First-principles data

PBEsol run on ZnSc2O4 (space group Fd-3m) finished: elastic stiffness coefficient c44 = 91.12 GPa, Poisson's ratio (Voigt–Reuss–Hill average) = 0.295, longitudinal wave velocity of the polycrystalline aggregate = 7.724 km/s, shear sound speed (polycrystalline) = 4.166 km/s, θD from elastic constants = 609.3 K
PBEsol run on B2NP (space group P3m1) finished: elastic stiffness coefficient c44 = 167.6 GPa